{"compound": "WMoS2Te2", "space_group": "P-6m2", "method": "MACE-MPA-0+D3(BJ) (machine-learned potential)", "min. optical phonon freq. at Γ (imag. as negative) [cm⁻¹]": 16.33}